* 2H-aluminum nitride, Ti incorporated on the Al sublattice (Ti_{Al}), spin state with total moment 1 μB for defect charge 0 and 2 μB for defect charge -1: DD-r2SCAN + one-dimensional multiphonon theory with HSE06 coupling (remark: such values missed their lab check badly, and real capture can be far faster) direct multiphonon capture cross-section at 300 K (electron capture at charge 0) 2.8e-17 cm²
* anatase TiO2 (space group I41/amd), vanadium (V, which isn't a vacancy) on Ti's site, net spin 0 μB at charge +1 and 1 μB at charge 0: r2SCAN + one-dimensional multiphonon theory with HSE06 coupling (remark: the carrier changes its orbital on the way; from an extrapolated curve; such values missed their lab check badly, and real capture can be far faster) direct multiphonon capture cross-section at 300 K (electron capture at charge +1) 2.1e-14 cm²
* β-silicon nitride, Al incorporated on the Si sublattice next to C incorporated on the Si sublattice (Al_{Si}–C_{Si}), spin state with total moment 1 μB for defect charge -2 and 0 μB for defect charge -3: DD-r2SCAN + one-dimensional multiphonon theory with HSE06 coupling (remark: the pair isn't bound at some charges; the repulsion is overstated; such values missed their lab check badly, and real capture can be far faster) direct multiphonon capture cross-section at 300 K (electron capture at charge -2) 1.8e-19 cm²
* InGaZnO4 (space group P2/m), Al on Zn's site next to a vacancy of Zn, with its cations ordered, net spin 1 μB at charge 0 and 0 μB at charge -1: DD-r2SCAN + one-dimensional multiphonon theory with HSE06 coupling (remark: one charge is never the lowest (negative U); the carrier changes its orbital on the way; such values missed their lab check badly, and real capture can be far faster) direct multiphonon capture cross-section at 300 K (electron capture at charge 0) 1.1e-18 cm²
* zincite (zinc oxide), Ga incorporated on the Zn sublattice next to a Zn-site vacancy (Ga_{Zn}–V_{Zn}), spin state with total moment 1 μB for defect charge 0 and 0 μB for defect charge -1: HISS + one-dimensional multiphonon theory with HSE06 coupling (remark: from an extrapolated curve; near or past the s-wave limit, so it only shows fast capture; depends on where the coupling is taken; such values missed their lab check badly, and real capture can be far faster) direct multiphonon capture cross-section at 300 K (hole capture at charge -1) 2.9e-13 cm²
* cubic scandium oxide (space group Ia3̄), H interstitial defect (Hᵢ), spin state with total moment 1 μB for defect charge 0 and 0 μB for defect charge -1: r2SCAN + one-dimensional multiphonon theory with HSE06 coupling (remark: one charge is never the lowest (negative U); such values missed their lab check badly, and real capture can be far faster) direct multiphonon capture cross-section at 300 K (electron capture at charge 0) 7.5e-21 cm²
* hexagonal lanthanum oxide (space group P3̄m1), Sb incorporated on the La sublattice (Sb_{La}), spin state with total moment 0 μB for defect charge 0 and 1 μB for defect charge -1: r2SCAN + one-dimensional multiphonon theory with HSE06 coupling (remark: one charge is never the lowest (negative U); from an extrapolated curve; such values missed their lab check badly, and real capture can be far faster) direct multiphonon capture cross-section at 300 K (electron capture at charge 0) 5.5e-21 cm²
* calcium fluoride (space group Fm3̄m), Y incorporated on the Ca sublattice (Y_{Ca}), spin-polarized, total moment 1 μB at charge state 0 and 0 μB at charge state -1, not the lowest-energy structure but a metastable one at charge state -1: r2SCAN + one-dimensional multiphonon theory with HSE06 coupling (remark: one charge is never the lowest (negative U); one charge would lose its carrier to a band; such values missed their lab check badly, and real capture can be far faster) direct multiphonon capture cross-section at 300 K (electron capture at charge 0) 5.1e-22 cm²
* sphalerite-type cadmium telluride, Mo incorporated on the Cd sublattice (Mo_{Cd}), spin state with total moment 3 μB for defect charge +1 and 4 μB for defect charge 0: HSE06 + one-dimensional multiphonon theory (remark: from an extrapolated curve; such values missed their lab check badly, and real capture can be far faster) direct multiphonon capture cross-section at 300 K (hole capture at charge 0) 1.6e-18 cm², direct multiphonon capture cross-section at 150 K (hole capture at charge 0) 1.2e-21 cm², direct multiphonon capture cross-section at 450 K (hole capture at charge 0) 2.5e-17 cm², direct multiphonon capture coefficient at 300 K (hole capture at charge 0) 2.1e-11 cm³/s, activation energy of the capture cross-section near 300 K (hole capture at charge 0) 0.21 eV
* bixbyite indium oxide, Mg incorporated on the In sublattice next to an In-site vacancy (Mg_{In}–V_{In}), 6-fold O-coordinated In site (mean distance 2.18 Å) and 6-fold O-coordinated In site (mean distance 2.19 Å), total magnetic moment 4 μB for q = +2 and 3 μB for q = +1: HISS + one-dimensional multiphonon theory with HSE06 coupling (remark: the same atoms are lower as another defect; the host also self-traps holes; the repulsion is overstated; such values missed their lab check badly, and real capture can be far faster) direct multiphonon capture cross-section at 300 K (hole capture at charge +1) 2e-21 cm²
* MgO (space group Fm-3m), Ge on Mg's site, net spin 1 μB at charge +1 and 0 μB at charge 0: HISS + one-dimensional multiphonon theory with HSE06 coupling (remark: one charge is never the lowest (negative U); other routes probably dominate; such values missed their lab check badly, and real capture can be far faster) direct multiphonon capture cross-section at 300 K (electron capture at charge +1) 6e-16 cm²
* 4H-silicon carbide (space group P6₃mc), B incorporated on the C sublattice next to Mg incorporated on the Si sublattice (B_{C}–Mg_{Si}), hexagonal (h) Si site and quasicubic (k) C site, spin moment 2 μB (q = +1) and 1 μB (q = 0), metastable at q = +1: r2SCAN + one-dimensional multiphonon theory with HSE06 coupling (remark: one charge is never the lowest (negative U); such values missed their lab check badly, and real capture can be far faster) direct multiphonon capture cross-section at 300 K (hole capture at charge 0) 1e-15 cm²
* diamond cubic silicon, substitutional Au dopant next to a Na interstitial defect (Au_{Si}–Naᵢ), spin state with total moment 1 μB for defect charge +1 and 0 μB for defect charge 0: r2SCAN + one-dimensional multiphonon theory with HSE06 coupling (remark: the spin is unsure; from an extrapolated curve; such values missed their lab check badly, and real capture can be far faster) direct multiphonon capture cross-section at 300 K (hole capture at charge 0) 2.6e-14 cm²
* wurtzite gallium nitride, Ca incorporated on the Ga sublattice next to P incorporated on the N sublattice (Ca_{Ga}–P_{N}), spin state with total moment 1 μB for defect charge 0 and 0 μB for defect charge -1: HSE06 + one-dimensional multiphonon theory (remark: the pair isn't bound at some charges; other routes probably dominate; such values missed their lab check badly, and real capture can be far faster) direct multiphonon capture cross-section at 300 K (electron capture at charge 0) 3.4e-24 cm², direct multiphonon capture cross-section at 450 K (electron capture at charge 0) 5.2e-23 cm², direct multiphonon capture coefficient at 300 K (electron capture at charge 0) 8.8e-17 cm³/s, activation energy of the capture cross-section near 300 K (electron capture at charge 0) 0.15 eV
* α-alumina (space group R3̄c), N incorporated on the O sublattice (N_{O}), spin state with total moment 0 μB for defect charge +3 and 1 μB for defect charge +2: DD-r2SCAN + one-dimensional multiphonon theory with HSE06 coupling (remark: it has rearranged away from the named sites; a lower electronic state was found; from an extrapolated curve; other routes probably dominate; such values missed their lab check badly, and real capture can be far faster) direct multiphonon capture cross-section at 300 K (electron capture at charge +3) 7.7e-17 cm²
* monoclinic HfO2 (space group P21/c), Sc on Hf's site next to interstitial Cu, net spin 1 μB at charge +1 and 0 μB at charge 0: HISS + one-dimensional multiphonon theory with HSE06 coupling (remark: other routes probably dominate; depends on where the coupling is taken; such values missed their lab check badly, and real capture can be far faster) direct multiphonon capture cross-section at 300 K (electron capture at charge +1) 3.8e-21 cm²
* monoclinic gallium oxide, Se incorporated on the O sublattice (Se_{O}), on O bonded to 3 Ga at 1.91 Å on average, magnetization 0 μB per cell at charge +2 and 1 μB per cell at charge +1: HSE06 + one-dimensional multiphonon theory (remark: a lower electronic state was found; one charge is never the lowest (negative U); one vibration describes it poorly; from an extrapolated curve; other routes probably dominate; such values missed their lab check badly, and real capture can be far faster) direct multiphonon capture cross-section at 300 K (electron capture at charge +2) 5.1e-15 cm², direct multiphonon capture cross-section at 150 K (electron capture at charge +2) 1.1e-14 cm², direct multiphonon capture cross-section at 450 K (electron capture at charge +2) 3e-15 cm², direct multiphonon capture coefficient at 300 K (electron capture at charge +2) 1.2e-07 cm³/s, activation energy of the capture cross-section near 300 K (electron capture at charge +2) -0.03 eV
* cubic yttrium oxide (space group Ia3̄), Fe incorporated on the Y sublattice (Fe_{Y}), on Y bonded to 6 O at 2.28 Å on average, magnetization 5 μB per cell at charge 0 and 4 μB per cell at charge -1: HSE06 + one-dimensional multiphonon theory (remark: such values missed their lab check badly, and real capture can be far faster) direct multiphonon capture cross-section at 300 K (electron capture at charge 0) 3.8e-18 cm², direct multiphonon capture cross-section at 150 K (electron capture at charge 0) 2.2e-18 cm², direct multiphonon capture cross-section at 450 K (electron capture at charge 0) 8.8e-18 cm², direct multiphonon capture coefficient at 300 K (electron capture at charge 0) 6.2e-11 cm³/s, activation energy of the capture cross-section near 300 K (electron capture at charge 0) 0.04 eV
* zinc-blende aluminum arsenide (space group F4̄3m), Al-site vacancy (V_{Al}), spin-polarized, total moment 2 μB at charge state +1 and 3 μB at charge state 0, not the lowest-energy structure but a metastable one at charge state +1: DD-r2SCAN + one-dimensional multiphonon theory with HSE06 coupling (remark: the same atoms are lower as another defect; may be a broken-symmetry spin state; the spin is unsure; such values missed their lab check badly, and real capture can be far faster) direct multiphonon capture cross-section at 300 K (hole capture at charge 0) 1.8e-14 cm²
* 3C-gallium phosphide, Ga-on-P antisite (Ga_{P}), spin state with total moment 1 μB for defect charge -1 and 0 μB for defect charge -2: DD-r2SCAN + one-dimensional multiphonon theory with HSE06 coupling (remark: other routes probably dominate; such values missed their lab check badly, and real capture can be far faster) direct multiphonon capture cross-section at 300 K (electron capture at charge -1) 2.6e-24 cm²
* α-quartz germanium dioxide (space group P3₁21), S incorporated on the O sublattice (S_{O}), spin-polarized, total moment 0 μB at charge state +2 and 1 μB at charge state +1, not the lowest-energy structure but a metastable one at charge state +1: DD-r2SCAN + one-dimensional multiphonon theory with HSE06 coupling (remark: it has rearranged away from the named sites; the same atoms are lower as another defect; from an extrapolated curve; other routes probably dominate; such values missed their lab check badly, and real capture can be far faster) direct multiphonon capture cross-section at 300 K (electron capture at charge +2) 1.1e-19 cm²
* zirconium silicate (space group I4₁/amd), P incorporated on the Si sublattice (P_{Si}), spin state with total moment 0 μB for defect charge +1 and 1 μB for defect charge 0: DD-r2SCAN + one-dimensional multiphonon theory with HSE06 coupling (remark: one charge is never the lowest (negative U); from an extrapolated curve; near or past the s-wave limit, so it only shows fast capture; such values missed their lab check badly, and real capture can be far faster) direct multiphonon capture cross-section at 300 K (electron capture at charge +1) 2.8e-13 cm²
* rutile tin dioxide, N incorporated on the O sublattice (N_{O}), spin state with total moment 2 μB for defect charge +3 and 1 μB for defect charge +2: r2SCAN + one-dimensional multiphonon theory with HSE06 coupling (remark: it has rearranged away from the named sites; one charge is never the lowest (negative U); one charge would lose its carrier to a band; from an extrapolated curve; other routes probably dominate; depends on where the coupling is taken; such values missed their lab check badly, and real capture can be far faster) direct multiphonon capture cross-section at 300 K (electron capture at charge +3) 8.6e-15 cm²
* HZO (space group Pc), Y incorporated on the Zr sublattice next to an O-site vacancy (Y_{Zr}–V_{O}), O site, CN = 1 Hf + 2 Zr, ⟨d⟩ = 2.11 Å, M = 1 μB (q = 0) and 0 μB (q = -1), metastable geometry for q = -1: DD-r2SCAN + one-dimensional multiphonon theory with HSE06 coupling (remark: the pair isn't bound at some charges; such values missed their lab check badly, and real capture can be far faster) direct multiphonon capture cross-section at 300 K (electron capture at charge 0) 2.7e-16 cm²